Computed values

| Compound | Case | Theory | Remark | log10 of the equilibrium fractional coverage by the intact molecule at 250 °C, ignoring reactions |
|---|---|---|---|---|
| a-HfO2 slab with 6.7 surface OH per nm² | GaCl3 adsorbed on a full inhibitor layer of aniline (bound by aniline + OH* → C6H6N* + H2O; 4.2 per nm²), 1.19 nm² cell, gas at 10 Pa | transition-state theory on HSE06-D3(BJ)//r2SCAN+rVV10 | not checked against measurements; one patch of a glass that a learned potential made; with estimated vibrations | -3.5 |
| bare W(110) | bis(acetylacetonato)dioxomolybdenum adsorbed on a full inhibitor layer of acetic acid (bound by AcOH → C2H3O2* + ½ H2; 7.4 per nm²), 1.48 nm² cell, gas at 10 Pa | transition-state theory on r2SCAN+rVV10 | not checked against measurements; with estimated vibrations | -7.7 |
| clean (111) surface of copper | tetrakis(dimethylamido)hafnium adsorbed on a full inhibitor layer of octylphosphonic acid (bound by OctPO3H2 → PC8H18O3* + ½ H2; 5.4 per nm²), less one molecule per cell,, 1.48 nm² cell, gas at 10 Pa | transition-state theory on optB88-vdW//r2SCAN+rVV10 | not checked against measurements; the reference layer relaxed to a lower form; with estimated vibrations | -9.3 |
| pristine TiN(100) | tricarbonyl(trimethylenemethane)ruthenium adsorbed on a full inhibitor layer of (dimethylamino)dimethyl(octyl)silane (bound by SiMe2(nOct)(NMe2) → SiC12H28N* + ½ H2; 1.1 per nm²), less one molecule per cell,, 1.78 nm² cell, gas at 10 Pa | transition-state theory on r2SCAN+rVV10 | not checked against measurements; its electronic state is in doubt; with estimated vibrations | 0.0 |
| amorphous SiO2 with 4.1 OH per nm² | H2O adsorbed on a full inhibitor layer of butanoic acid (bound by nPrCOOH + OH* → C4H7O2* + H2O; 3.4 per nm²), 1.45 nm² cell, gas at 10 Pa | transition-state theory on ωB97M-V//r2SCAN+rVV10 | r2SCAN+rVV10 missed its lab check on layers' densities and losses; one patch of a glass that a learned potential made; the slab has a lower form | -7.5 |
| bare Ru(0001) | bis(ethylcyclopentadienyl)manganese adsorbed, 1.01 nm² cell, gas at 10 Pa | transition-state theory on r2SCAN+rVV10 | crowded by its periodic images; the adsorbed molecule has a nearly broken bond; the gas's spin state is unsure | 0.0 |
| amorphous TiO2 with 4.1 OH per nm², carrying the product of O-H* + Ru(chd)(CO)3 → O-Ru(CO)3(chd·H)* | H2 adsorbed, 1.46 nm² cell, gas at 10 Pa | transition-state theory on optB88-vdW//r2SCAN+rVV10 | not checked against measurements; one patch of a glass that a learned potential made | -8.4 |
| amorphous Si3N4 with 4.3 × 10¹⁴ F/cm² and 4.3 × 10¹⁴ NH/cm² | bis(ethylcyclopentadienyl)ruthenium adsorbed, 1.16 nm² cell, gas at 10 Pa | transition-state theory on rev-vdW-DF2//r2SCAN+rVV10 | not checked against measurements; crowded by its periodic images; one patch of a glass that a learned potential made; the slab has a lower form | -6.9 |